| Compound | Symmetry | System | Functional | Work function [eV] |
|---|---|---|---|---|
| Nb2C | P-3m1 | (11-20) surface, 6.3 Å film | PBE | 3.3 |